DFT results

r2SCAN gives Ni$_{6}$WTa in P$\bar{6}$m2 (ε$_{biax}$ = -0.8% in the (0001) plane) a density of states N(E) averaged over approximately E$_{F}$ ± 0.2 eV of 0.527 states/eV per atom, an energy relative to the unstrained structure of 2.501 meV/atom and an avg. in-plane stress (+ = tension) of -4.277 GPa. PBE gives BaFCl in P4/nmm (at the lattice parameters of PbFCl) a ⟨d$_{NN}$⟩ of 2.775 angstrom and a mean Ba-site bond distance (CN = 4) of 2.598 angstrom.